Computed values

Within r2SCAN meta-GGA, CaAu5Si2 (Immm) is found to have a mean atomic volume of 19.0 A^3/atom.